Computed values

Crystal & Symmetry & Functional & Result \\
\hline
Rb$_3$Cd$_2$Cl$_4$F$_3$ & Imm2, orthorhombic & r2SCAN+rVV10 & m$_e$*[001] 0.36 mₑ; electron effective mass along a 0.51 mₑ; b-axis electron effective mass 0.62 mₑ \\
CrNi$_{14}$Pt & P4/mmm, tetragonal & r2SCAN meta-GGA & Cr 3d orbital occupancy per atom 5.2; normalized first moment of the occupied Cr 3d projected density of states about E$_F$ -1.77 eV; Ni 3d orbital occupancy per atom 8.8; normalized first moment of the occupied Ni 3d projected density of states about E$_F$ -2.29 eV; Pt 5d orbital occupancy per atom 9.0; normalized first moment of the occupied Pt 5d projected density of states about E$_F$ -4.27 eV \\